Simulation summary

At the LC-ωPBE-D3(BJ)/SMD//B3LYP-D4 level, the wet-etch reaction in which OH⁻(aq) breaks the Si-Si bond of silicon native oxide modeled as a SiH(OSiH3)2-SiH3 cluster (3 extra explicit H2O, [etchant] = 1 M, associative pathway) (remark: this method missed its lab check) shows a log10 of the Eyring rate constant per bond (s⁻¹) at 25 °C and 1 M etchant of 5.5. At the r2SCAN-D4/SMD//B3LYP-D4 level, the aqueous cleavage of the Si-N bond of Si(CH3)2(NH2)-NHSiH3 (a cluster model of SiCN) by OH⁻ with N(CH3)4⁺ (3 further explicit waters, etchant at 1 mol/L, its parts already together, associative path) (remark: this method missed its lab check; the change with temperature is unreliable; ωB97M-V's Si-N barriers are far below those from measured etch rates) shows a log10(k_Eyring/s⁻¹) per bond at 80 °C with 1 mol/L pre-associated etchant of 0.2. At the ωB97M-V/C-PCM//B3LYP-D4 level, the aqueous cleavage of the Ge-Si bond of GeH2(SiH3)-SiH3 (a cluster model of SiGe) by HF with H3O⁺ (3 further explicit waters, etchant at 1 mol/L, its parts already together, dissociative path) (remark: this method missed its lab check; the change with temperature is unreliable; ωB97M-V's barriers for Ge and SiGe are far above those from measured etch rates) shows a log10(k_Eyring/s⁻¹) per bond at 80 °C with 1 mol/L pre-associated etchant of -16.6. At the PBE0-D3(BJ)/SMD//B3LYP-D4 level, aqueous Si-O hydrolysis of the Si(OH)2-O bond in the ring cluster Si(OH)2O(SiH2O)4 (model of SiO2), NH3-assisted (3 extra explicit H2O, [etchant] = 1 M, associative pathway) (remark: this method missed its lab check; the change with temperature is unreliable) shows a log10 of the Eyring rate constant per bond (s⁻¹) at 80 °C and 1 M etchant of 2.7. According to ωB97M-V/C-PCM//B3LYP-D4, Zn–Se bond cleavage in Zn(OH)(H2O)2-SeH (a cluster model of ZnSe) by OH⁻ in aqueous solution (1 M etchant, +3 explicit H2O, hydrolytic cleavage) (remark: this method missed its lab check; the change with temperature is unreliable; the metal has fewer neighbors than in many solids, so may react far more easily than its film; the metal may hold too few waters; ωB97M-V's barriers on metals are below measured ones) has a log10 of the Eyring rate constant per bond (s⁻¹) at 80 °C and 1 M etchant of 6.8. According to r2SCAN-D4/SMD//B3LYP-D4, the aqueous cleavage of the Si-N bond of Si(NH2)2F-N(SiH3)2 (a cluster model of silicon nitride) by H3PO4 with H3O⁺ (3 further explicit waters, etchant at 1 mol/L, its parts already together, associative path) (remark: this method missed its lab check; the change with temperature is unreliable; probably overstates the barrier, as another protonated group would leave first; ωB97M-V's Si-N barriers are far below those from measured etch rates) has a log10(k_Eyring/s⁻¹) per bond at 80 °C with 1 mol/L pre-associated etchant of 9.8 and a log10(k_Eyring/s⁻¹) per bond at 160 °C with 1 mol/L pre-associated etchant of 9.5. At the PBE0-D3(BJ)/SMD//B3LYP-D4 level, the reaction of HF with SiH(GeH3)2–OH (model compound for SiGe) that cleaves the Si–O linkage in aqueous solution (3 extra explicit H2O, [etchant] = 1 M, associative pathway) (remark: this method missed its lab check; the change with temperature is unreliable) shows a log10 of the Eyring rate constant per bond (s⁻¹) at 80 °C and 1 M etchant of 2.9. At the LC-ωPBE-D3(BJ)/SMD//B3LYP-D4 level, the aqueous cleavage of the Si-O bond of Si(CH3)2(OH)-OH (a cluster model of a low-k organosilicate) by OH⁻ (3 extra explicit H2O, [etchant] = 1 M, associative pathway) (remark: this method missed its lab check; the change with temperature is unreliable) shows a log10 of the Eyring rate constant per bond (s⁻¹) at 80 °C and 1 M etchant of 0.8.